DFT results

## initially bare GaN(10-10), after replacing 2.0 N per nm² by 3 F each, surface unit cell of 0.99 nm²
RPBE//r2SCAN+rVV10 results
ΔE_vac vs. the unmodified surface (referenced to the potential deep in the slab): 2.39 eV